Calculated properties

rev-vdW-DF2//r2SCAN+rVV10 predicts that the reaction [C2H3O2]* + Mo(MeCp)(CO)2(NO) → [C2H3O2]Mo(MeCp)(CO)(NO)* + CO (Mo(MeCp)(CO)2(NO) = dicarbonyl(methylcyclopentadienyl)(nitrosyl)molybdenum) at a full inhibitor layer of acetic acid (bound by AcOH → C2H3O2* + ½ H2; 5.6 per nm²) on clean TiN(100) (supercell area of 1.78 nm²) (remark: not checked against measurements; a higher saddle may lie on the way; an unconfirmed saddle; its electronic state is in doubt; other bonds change too) has a ΔE‡ (from the adsorbed state) of 2.41 eV. a collision-limit estimate on ωB97M-V//PBE0-D3(BJ) predicts that the gas-phase reaction [InBr]2 → 2 InBr (remark: not checked against measurements) has a log10 of an upper bound on the high-pressure rate constant in s⁻¹ at 200 °C of 7.3, a log10 of an upper bound on the high-pressure rate constant in s⁻¹ at 300 °C of 8.9 and a log10 of an upper bound on the high-pressure rate constant in s⁻¹ at 400 °C of 10.1. DD-r2SCAN predicts that interstitial H in Si2N2O (Cmc21) (net spin 0 μB at charge +1 and 1 μB at charge 0) (remark: a lower electronic state was found; one charge is never the lowest (negative U); the carrier changes its orbital on the way; one vibration describes it poorly; from an extrapolated curve; such barriers missed their lab check, and real ones can be far lower) has a classical thermal barrier for electron capture from the 1D configuration-coordinate model, starting charge state +1 of 0.04 eV, a Marcus activation energy for electron capture by the defect in charge state +1 of 0.11 eV and a hole capture barrier from Marcus theory (initial charge state 0) of 0.03 eV. r2SCAN-D4//PBE0-D3(BJ) predicts that the gas-phase reaction Al(MeCp)Cl2 → AlHCl2 + cyclo[C(CH2)CHCHCHCH] (remark: the same calculation in ωB97M-V missed its lab check on main-group barriers; the saddle lies below the separated products; a bond opens before this saddle, over an unknown barrier) has a ΔH‡(298 K), single step of 193.2 kJ/mol. RPBE ΔSCF on r2SCAN+rVV10 geometries gives an N atom (bonded to 2 H, and to 2 Mo of the surface) of intact adsorbed NH2 on Mo(110) with half a monolayer of O adsorbed at three-fold hollows in a (2×1) pattern (surface concentration Γ = 0.89 nm⁻²) (remark: not checked against measurements) a nitrogen 1s core-electron binding energy shift (ΔCEBE) from N bonded to 3 H in gaseous NH3, after addition of the work function of the surface without adsorbate of -2.54 eV. ωB97M-V/SMD//B3LYP-D4 predicts that the second transition state in the aqueous cleavage of the In-O bond of In(OH)2(H2O)-OSn(OH)3 (a cluster model of an oxide of In, Ga, Zn or Sn, such as IGZO or ITO) by HCl (3 further explicit waters, etchant at 1 mol/L, its parts already together, a path on which the metal first binds the new group; at this point: In-O breaks) has a Wiberg bond index (WBI) for the In-O bond to the departing group of 0.07, a charge of the central In in Knizia's intrinsic atomic orbital scheme of 1.48 e and a q_IAO(leaving O) of -0.88 e. rev-vdW-DF2 predicts that CH3NH2* dissociation to CH2NH2* + H* at the (111) surface of iridium (remark: not checked against measurements) has a reaction energy E_rxn, non-interacting separate adsorbates of -0.17 eV. RPBE predicts that diffusion of the Sc self-interstitial along the coincidence interface of Al3Sc(111) with N-terminated WC-type TaN(0001) (matched at 1:4 surface cells, rotated by 0°, TaN strained by -1.6% and -1.6%) (remark: the same calculation in r2SCAN missed its lab check; an idealized interface; the defect's lowest form includes an antisite, and might come apart; a path might leave an antisite behind; the defect probably lies lower away from the interface) has a migration barrier Em, [10-1] direction of 2.51 eV, a migration barrier Em, [-12-1] direction of 2.51 eV, an excess migration barrier over bulk for the easiest direction of 1.73 eV and a migration barrier in the easiest direction minus the bulk's, plus the segregation energy of -0.15 eV. B2GP-PLYP-D3(BJ)//ωB97X-D3(BJ) gives the AlH⁻ + SiH3 channel of dissociative attachment to AlH(SiH3) in the gas phase (remark: not checked against measurements) a thermochemical threshold Eth(0 K) of 1.44 eV. detailed balance with unit sticking on optB88-vdW//rev-vdW-DF2 gives C2H4 adsorbed on W(110) (remark: the same calculation in rev-vdW-DF2 missed its lab check on binding energies) a log10 of the thermal desorption rate constant k_des in s⁻¹ at 200 °C of -1.3, a log10 of the thermal desorption rate constant k_des in s⁻¹ at 300 °C of 1.9 and a log10 of the thermal desorption rate constant k_des in s⁻¹ at 400 °C of 4.1. r2SCAN+rVV10//rev-vdW-DF2 gives the Si-terminated C49-TiSi2(021) slab (cell edges a < c < b) with adsorbed SiCl3F (remark: the same calculation in rev-vdW-DF2 missed its lab check on binding energies) a Gibbs adsorption energy within the harmonic approximation at 200 °C and 10 Pa of 0.86 eV, a Gibbs adsorption energy within the harmonic approximation at 300 °C and 10 Pa of 1.10 eV and a Gibbs adsorption energy within the harmonic approximation at 400 °C and 10 Pa of 1.33 eV. DFT-PBEsol predicts that the alternating A- and B-type close-packed steps on the (0001) surface of hexagonal Ru (P63/mmc) (non-reconstructed (01-14) vicinal with single-height steps separating terraces of width 4.7 Å, per-step average over the alternating pair) has a decrease in step formation energy per step period upon structural relaxation of 101 meV, an excess broken bonds over the flat terrace per repeat unit of the step edge (bond length ≤ 3.15 Å) of 2, a translational period parallel to the ledge of 2.69 Å and a step height of 2.12 Å. transition-state theory on PBE0-D3(BJ) predicts that the gas-phase reaction Al(iPr)3 + NH3 → Al(iPr)2(NH2) + C3H8 (remark: not checked against measurements; the barrier from the reactants' complex may be much higher) has a common logarithm of the pseudo-unimolecular rate constant in s⁻¹ at 200 °C with the co-reactant at 100 Pa of 2.5, a common logarithm of the pseudo-unimolecular rate constant in s⁻¹ at 300 °C with the co-reactant at 100 Pa of 2.4 and a common logarithm of the pseudo-unimolecular rate constant in s⁻¹ at 400 °C with the co-reactant at 100 Pa of 2.3. DD-PBE0 gives substitutional F at the O site in amorphous InGaZnO4 (first shell of the O site before the defect is introduced: Zn at 1.91 Å, In at 2.09, 2.18 and 2.27 Å) (remark: a learned potential made the glass; not checked against measurements; one site in one model) a (-/+) transition level below the conduction band of -0.04 eV. scalar-relativistic PBE0 predicts that an isolated system of one neutral silicon atom and one neutral technetium atom (head-on impact, CM-frame energies, lowest electronic state obtained) (remark: not checked against measurements) has a distance of closest approach r0 at E = 1 eV of 1.656 Å, a distance of closest approach r0 at E = 3 eV of 1.592 Å, a distance of closest approach r0 at E = 10 eV of 1.452 Å, a distance of closest approach r0 at E = 30 eV of 1.252 Å, a distance of closest approach r0 at E = 100 eV of 1.000 Å and a distance of closest approach r0 at E = 300 eV of 0.761 Å. DFT-r2SCAN predicts that Hf0.5Zr0.5O2 (polar orthorhombic, No. 29) doped with Ga and Ta on 12.5% and 12.5% of the cation sites respectively (no applied stress, random alloy modelled by one Hf12Zr12Ga4Ta4O64 SQS, single-domain, axis convention: 1 the longest axis, 3 parallel to P on the fluorite-referenced branch) (remark: not checked against measurements; the polar phase is strongly distorted; functionals disagree widely) has an e33 of -3.16 C/m².